| crystal | space group | method | result |
|---|---|---|---|
| MnTiGeO5 | Pnnm | r2SCAN+U | density 3.93 g/cm³; energy above competing phases 74 meV/atom |
| Sr3TlGa4Al3Ge16 | P-43n | r²SCAN | density 5.31 g/cm³; cohesive energy 3.60 eV/atom |
| LiBe2AlSe4 | I-4 | r²SCAN | density 3.88 g/cm³; energy above competing phases 39 meV/atom; cohesive energy 3.92 eV/atom |
| Cs5Tl3Ni8Cr12O48 | R3, no. 146 | r2SCAN+U | density 4.68 g/cm³; energy above competing phases 0 meV/atom |